DFT results

HSE06 hybrid DFT run on (010) orthorhombic Ni2CoTe2 surface [Ibam], 20.7 Å thick film finished: calculated bandgap energy = 0.0 eV
PET-OMat-S (machine-learned potential) run on (010) orthorhombic Al2InAsSb2 surface [Imm2], 6.5 Å thick film finished: surface energy = 0.5 J m-2
LMBJ run on orthorhombic BaP2O4H4 [Ccce], substitutional chlorine on the oxygen site (Cl_O), substituted fraction x = 1/16 finished: cell spin magnetic moment = 1 μ_B, highest spin moment of any atom = 0.358 μ_B
HSE06 hybrid DFT run on Ta2Mo [I4/mmm], (110) surface, 6.8 Å film (remark: doubtful: it includes the strain energy of another functional's geometry) finished: surface energy = 2.9 J m-2
r2SCAN meta-GGA run on (11-20) rhombohedral ordered In0.4Ga0.6P0.2Sb0.8 surface [R3m], 8.7 Å thick film finished: surface energy = 0.4 J m-2
r2SCAN meta-GGA run on tetragonal Rh2SrB2N [I4/mmm], neutral boron antisite on the nitrogen site (B_N), 30-atom supercell finished: density of states N(E) averaged over approximately EF ± 0.4 eV = 0.300 states/eV per atom
r2SCAN meta-GGA run on RuBa2NaO6, film, in (110) orientation,, approximately 12 Å thick, with C on the outermost O sites finished: WF = 5.1 eV
r2SCAN meta-GGA run on monoclinic Bi2SnPd6 [Cm], substitutional arsenic on the tin site (As_Sn), substituted fraction x = 1/4 finished: cell length a = 5.685 angstrom, b lattice parameter = 5.687 angstrom, lattice parameter c = 11.09 angstrom, avg. dopant–NN distance (12 neighbors) = 2.859 angstrom, change in cell volume per atom = -0.332 %
r2SCAN meta-GGA run on (11-20) trigonal CrMgRbF6 surface [P312], 5.2 Å thick film finished: surface energy = 0.7 J m-2
HSE06 hybrid DFT run on (001) orthorhombic CuAg6Au5 surface [Immm], 18.1 Å thick film (remark: doubtful: it includes the strain energy of another functional's geometry) finished: surface energy = 0.9 J m-2
PBEsol+DMFT run on TiPt2Se3Te3 [P3m1] finished: long-time d-shell moment in the paramagnet (maximum over sites) = 0.397 μ_B, largest unscreened (instantaneous) d-shell local moment = 1.503 μ_B
mBEEF run on orthorhombic AuCu2Ag5 [Pmm2] (remark: doubtful: it includes the strain energy of another functional's geometry) finished: ΔE_mix vs. Pmm2 Ag5Cu3 and Pmm2 Ag5Au3 = -20.19 meV/atom
HSE12s run on (110) cubic ZnRh2Ge surface [Fm-3m], 10.6 Å thick film (remark: doubtful: it includes the strain energy of another functional's geometry) finished: surface energy = 1.3 J m-2
r2SCAN meta-GGA run on InCdTiCl6 [P312] finished: calculated max. energy gap near EF = 0.936 eV, calculated HOMO-LUMO gap = 0.564 eV
r2SCAN meta-GGA run on orthorhombic AgCs2Cl [Cmcm], neutral vacant chlorine site (Va_Cl), 40-atom supercell, elemental reference states finished: energy of formation = 4.6 eV
N12 run on tetragonal Zn2Rh4TiGe [P4/mmm], neutral titanium antisite on the rhodium site (Ti_Rh), 32-atom supercell, elemental reference states (remark: doubtful: it includes the strain energy of another functional's geometry) finished: energy of formation = 1.5 eV